Calculated properties

Compound; Method; Remark; Ideal work of cleavage of the bulk crystal on the GB planes [J m-2]
Σ3 [1-10] (11-1)/(-1-15) asymmetrical tilt grain boundary in diamond-structure carbon; DFT-r2SCAN; not checked against measurements; 12.16
(110) twin boundary in B20 CoSi; DFT-r2SCAN; not checked against measurements; 4.12
(31-44) twin interface in Re (hcp); DFT-r2SCAN; not checked against measurements; 7.45